Computed values

Rh7Cd [Fm-3m] by N12 => density of states within about 0.2 eV of the Fermi level 1.278 states/eV per atom, shear modulus (Hill average) 118.2 GPa, Young's modulus (Hill average) 303.7 GPa, elastic constant C11 344.4 GPa, elastic constant C12 181.6 GPa, elastic constant C44 151.7 GPa
B20 CrGe, ε_[111] = +0.75%, uniaxial by HSE06 => net magnetic moment 1.8 μB/atom
Hf2Ta2S5Se3 [P3m1] by r2SCAN+D3(BJ) => volume 22 Å³/atom
MgCd3S2Se2 [R3m] by PET-MAD-S 1.6 (machine-learned potential) (remark: without LO-TO splitting) => highest zone-center phonon frequency 298 cm-1